First-principles data

formula & symmetry & case & functional & remark & result \\
\hline
bunsenite (NiO) & - & -1.2% biaxial strain in the (001) plane & PBE+U & not the ground state; doubtful & net spin moment 1.0 Bohr magnetons per atom \\
ordered In0.5Ga0.5P & Pmn2_1 & +3% shear strain between [001] and [100] & PBEsol & - & avg. NN distance rNN 2.396 Å; minimum first-shell distance around Ga 2.345 Å; first-shell Ga bond distance (max.) 2.408 Å \\
Mn1 Na3 Ni2 O6 & C2/m & - & PBE+U & - & average volume per atom 10 A^3/atom \\
BePd & Pm-3m & on the lattice of BeNi & PBE & - & density of states N(E) averaged over approximately EF ± 0.2 eV 0.287 states/eV per atom; mean carrier speed at the Fermi energy 6.499 10⁵ m/s \\
Co2 Ru1 Ta1 & P4/mmm & - & PBEsol & - & product of resistivity and electron mean free path, averaged over directions 6.526 10⁻¹⁶ Ω m²; ρλ figure of merit for basal-plane transport 7.042 10⁻¹⁶ Ω m²; c-axis resistivity scaling figure of merit (ρ0λ) 5.691 10⁻¹⁶ Ω m²; Poisson's ratio νH in the Hill approximation 0.287; longitudinal sound speed in the polycrystalline material 5.956 km/s; aggregate shear-wave velocity VS 3.255 km/s \\
ordered PbTe0.75Se0.25 & R3m & - & HSE06 & - & calculated bandgap energy 0.6 eV \\
orthorhombic Ca2Si & - & +3.6% shear strain between [100] and [010] & r2SCAN & - & strain energy 3.959 meV/atom; σ_shear 1.279 GPa \\
zinc-blende GaP & F-43m & -1% biaxial strain in the (001) plane & PBEsol+D3(BJ) & - & minimum optical phonon frequency ω_min at the Γ point (imaginary modes negative) 380.5 cm⁻¹ \\